Simulation summary

Formula & Symmetry & Case & Theory & Remark & Result \\
\hline
cubic BaNbO3 & - & substitutional Y on the Ba site, 1 in 8 & PBEsol & doubtful & substitution energy 1.62 eV \\
TiNbAlN & P-6m2 & neutral vacancy on the Al sublattice (next to 6 Al and 6 Nb), 32-atom cell, from the pure elements & HSE06 & doubtful: it includes the strain energy of another functional's geometry & defect formation energy 3.17 eV \\
MgYRh4Sb2 (11-20) surface & R-3m & 11.1 Å film & HSEsol & doubtful: it includes the strain energy of another functional's geometry & surface energy 1.36 J/m2 \\
Ti3Ir2CuGaAl2 & Amm2 & - & PBEsol & - & bulk modulus 178 GPa \\